Simulation summary

C in place of one Al atom in the top plane of the Al/Sc-terminated Al3Sc(111) surface, C relaxes off the site
functional: BEEF-vdW on rescaled rev-vdW-DF2 geometries
remark: the same calculation in rev-vdW-DF2 missed its lab check on pure metals; run without spin, though it may be magnetic
substitutional incorporation energy (C supplied by gaseous CH₄ minus 2 H₂, displaced Al going to crystalline Al): 2.75 eV
E_segr from a like site at 4.9 Å depth to this site (negative if exothermic): -0.75 eV

single Cl_Si defect 5.1 Å beneath the Si-terminated PtSi(011) surface, axes b < a < c
functional: RPBE on rescaled rev-vdW-DF2 geometries
remark: the same calculation in rev-vdW-DF2 missed its lab check on pure metals
Cl-for-Si substitutional energy with μ(Cl) = E(HCl, gas) − ½E(H₂, gas) and μ(Si) = E(solid Si) per atom: 3.48 eV

B filling a single Rh vacancy 3.3 Å beneath the MnP-type RhSi(011) surface with Si termination, axes b < a < c, B relaxes off the site
functional: BEEF-vdW on rescaled rev-vdW-DF2 geometries
remark: the same calculation in rev-vdW-DF2 missed its lab check on pure metals
energy change on replacing one rhodium atom with boron drawn from gaseous BH₃ less 3/2 H₂, the removed atom going to solid rhodium: 2.66 eV

one W atom filling a single Al vacancy 4.3 Å beneath the Al/Rh-terminated (110) facet of RhAl
functional: RPBE on rescaled rev-vdW-DF2 geometries
remark: the same calculation in rev-vdW-DF2 missed its lab check on pure metals
energy to replace one aluminum atom with tungsten using the elemental solids as reservoirs: 3.25 eV

one F atom filling a single Si vacancy 2.6 Å beneath the Si/Ti-terminated (0001) facet of Ti₅Si₃, F relaxes off the site
functional: rev-vdW-DF2
remark: this method missed its lab check on pure metals
F-for-Si substitutional energy with μ(F) = E(HF, gas) − ½E(H₂, gas) and μ(Si) = E(solid Si) per atom: 2.07 eV

one C atom filling a single Si vacancy 3.4 Å beneath the Si/Ti-terminated (210) facet of TiSi, axes b < c < a
functional: rev-vdW-DF2
remark: this method missed its lab check on pure metals
substitutional incorporation energy (C supplied by gaseous CH₄ minus 2 H₂, displaced Si going to crystalline Si): 2.60 eV
E_segr from a like site at 5.0 Å depth to this site (negative if exothermic): -0.22 eV

one hafnium atom incorporated at the ruthenium lattice site 4.2 Å below the ruthenium/silicon-terminated (110) surface of RuSi with the CsCl-type structure
functional: BEEF-vdW on rescaled rev-vdW-DF2 geometries
remark: the same calculation in rev-vdW-DF2 missed its lab check on pure metals
energy to replace one ruthenium atom with hafnium using the elemental solids as reservoirs: 1.70 eV

Ge in place of one Cu atom 2.1 Å below the Cu(111) surface
functional: rev-vdW-DF2
remark: this method missed its lab check on pure metals
energy to replace one copper atom with germanium using the elemental solids as reservoirs: 0.09 eV
E_segr from a like site at 4.1 Å depth to this site (negative if exothermic): 0.06 eV

Al substituting for one Mo atom at a depth of 3.1 Å in Si-terminated tetragonal MoSi₂(112)
functional: rev-vdW-DF2
remark: this method missed its lab check on pure metals
energy to replace one molybdenum atom with aluminum using the elemental solids as reservoirs: 2.51 eV
E_segr from a like site at 5.0 Å depth to this site (negative if exothermic): -0.28 eV

N substituting for one W atom at a depth of 1.2 Å in Si-terminated tetragonal WSi₂(112), N relaxes off the site
functional: RPBE on rescaled rev-vdW-DF2 geometries
remark: the same calculation in rev-vdW-DF2 missed its lab check on pure metals
energy change on replacing one tungsten atom with nitrogen drawn from gaseous NH₃ less 3/2 H₂, the removed atom going to solid tungsten: 2.77 eV
E_segr from a like site at 5.1 Å depth to this site (negative if exothermic): -2.06 eV

W_Co in CoSi₂(111) (Si-terminated, site depth 3.8 Å), W relaxes off the site
functional: BEEF-vdW on rescaled rev-vdW-DF2 geometries
remark: the same calculation in rev-vdW-DF2 missed its lab check on pure metals; the thin clean slab is slightly more stable with its upper planes slid
W-on-Co substitutional formation energy E_form with chemical potentials from the elemental solids (Co ferromagnetic): 2.47 eV

Pd_Ti substitutional defect in amorphous TiN, mean over sites
functional: RPBE on r2SCAN geometries
remark: not checked against measurements; a learned potential made the glass
substitutional defect formation energy (bulk Pd and bulk Ti reservoirs): 2.89 eV

(100) face of palladium with one tin atom incorporated substitutionally in its first atomic layer
functional: BEEF-vdW on rescaled rev-vdW-DF2 geometries
remark: the same calculation in rev-vdW-DF2 missed its lab check on pure metals
substitutional defect formation energy with chemical potentials from solid α-Sn and solid Pd: -2.36 eV
E_segr from a like site at 3.9 Å depth to this site (negative if exothermic): -0.11 eV

Zr in place of one Si atom 3.0 Å below the Si-terminated NiSi2(111) surface
functional: RPBE on rescaled rev-vdW-DF2 geometries
remark: the same calculation in rev-vdW-DF2 missed its lab check on pure metals
energy to replace one silicon atom with zirconium using the elemental solids as reservoirs: -0.20 eV
E_segr from a like site at 4.6 Å depth to this site (negative if exothermic): -0.33 eV

one scandium atom incorporated on the silicon sublattice of NiSi at 0.3 Å below the Ni/Si-terminated (111) face, axes b < a < c
functional: RPBE on rescaled rev-vdW-DF2 geometries
remark: the same calculation in rev-vdW-DF2 missed its lab check on pure metals
energy to replace one silicon atom with scandium using the elemental solids as reservoirs: -0.97 eV
E_segr from a like site at 4.9 Å depth to this site (negative if exothermic): -1.07 eV

Mo-doped W(100) (one substitutional dopant, site 4.6 Å below the surface)
functional: rev-vdW-DF2
remark: this method missed its lab check on pure metals
energy to replace one tungsten atom with molybdenum using the elemental solids as reservoirs: -0.05 eV